DFT results

CdGa4Sb4S [#160], temperature: 900, bands: hse06, doping: 19 by Boltzmann transport in two models of scattering (r2SCAN's bands fitted to HSE06's, with spin-orbit coupling) → two-signed Seebeck coefficient at 900 K -96 μV/K
molybdenum ditelluride (MoTe2) [#160], temperature: 900, bands: hse06, doping: 21 by Boltzmann transport in two models of scattering (r2SCAN's bands fitted to HSE06's, with spin-orbit coupling) → two-signed Seebeck coefficient at 900 K -135 μV/K